Compound & Space group & Case & Theory & Remark & Calculated VBM–CBM gap [eV] \\
\hline
Al$_{2}$B$_{3}$N$_{5}$ & No. 160 & -0.75% (0001) biaxial strain & DFT-PBEsol & - & 2.45 \\
Mg$_{2}$GaSi & No. 38 & - & HISS & - & 0.00 \\
Sr$_{2}$Au$_{2}$AsPO$_{8}$ & No. 38 & - & hybrid DFT (HSE06) & - & 2.81 \\
YAgTe2 & P2/m & - & hybrid DFT (HSE06) & - & 1.15 \\
In$_{3}$GaAlP$_{5}$ & No. 8 & - & hybrid DFT (HSE06) & - & 1.98 \\
Al$_{3}$PAsSb & No. 156 & - & B3PW91 & - & 1.61 \\
cesium lead bromide & No. 140 & +1.6% (110) biaxial strain & hybrid DFT (HSE06) & - & 2.54 \\
Sb4Se4BrCl3 & P3m1 & -3.6% uniaxial strain along [1-100], other dimensions held & HSE06+D3(BJ) & - & 1.40 \\
RbTaSBr$_{4}$ & No. 5 & - & DFT (LDA) & - & 1.58 \\
Nb$_{5}$VMo$_{2}$ & No. 5 & -3% strain applied along the [100] axis & rVV10 & - & 0.00 \\
SrAgAl$_{2}$Si & No. 44 & - & DFT-PBEsol & doubtful: it relaxed to a cell whose proportions differ from the given one's by over 8% & 0.00 \\
Nb$_{3}$VAu$_{4}$ & No. 139 & - & DFT-PBEsol & - & 0.00 \\